Calculated properties

Within PET-OMat-S (machine-learned potential), ScInN2 [P3m1] (remark: without LO-TO splitting) is found to have a highest phonon wavenumber at q = 0 (without LO–TO splitting) of 557 1/cm.